{"formula": "Zr diffusing along a symmetric Σ5 (310)[001] tilt boundary in BCC molybdenum", "xc": "PBEsol", "remark": "the same calculation in r2SCAN missed its lab check; may depend on the cell's width", "Zr interstitial(cy) migration barrier along [001] [eV]": 0.89, "Zr interstitial(cy) migration barrier along [1-30] [eV]": 2.64}
{"formula": "gas-phase silylation NiCp(NO) + SiH4 → Ni(SiH3)(NO) + CpH", "xc": "ωB97M-V//ωB97X-D3(BJ)", "remark": "not checked against measurements; spin-contaminated", "reaction enthalpy ΔHr (298 K) [kJ/mol]": 184.7, "reaction Gibbs energy ΔrG at 100 °C and 1 bar [kJ/mol]": 159.4, "reaction Gibbs energy ΔrG at 200 °C and 1 bar [kJ/mol]": 152.7, "reaction Gibbs energy ΔrG at 300 °C and 1 bar [kJ/mol]": 146.0, "reaction Gibbs energy ΔrG at 400 °C and 1 bar [kJ/mol]": 139.3}